With PBE+D3(BJ), we obtain for CdHgBr4 (P-4m2) ((001) biaxial strain, ε_∥ = +1.5%, ε_⊥ = 0) a ⟨ε_∞⟩ of 4.213. With r²SCAN+D3(BJ)-ATM, we obtain for GeSi5N8 (I-4) (+4.5% equibiaxial strain in (100)) a ⟨ε_∞⟩ of 4.699 and a static refractive index n(0) averaged over directions of 2.168. With PBEsol, we obtain for SnGe3O8 (Immm) (remark: doubtful) a ⟨ε_∞⟩ of 4.542 and a static refractive index n(0) averaged over directions of 2.131. Calculations on YSc2In2N5 (Immm) (-0.8% equibiaxial strain in (001)) with PBE (remark: doubtful) yield a ⟨ε_∞⟩ of 10.09 and a static refractive index n(0) averaged over directions of 3.177.